crystal	symmetry	functional	remark	elastic stiffness coefficient c11 [GPa]	elastic stiffness coefficient c12 [GPa]	elastic stiffness coefficient c13 [GPa]	elastic stiffness coefficient c33 [GPa]	elastic stiffness coefficient c44 [GPa]
CuCN₂	P6₃/mmc	GGA-PBEsol	doubtful: the cell is unstable against strain in DFT	102.9	119.2	101.5	376.4	20.24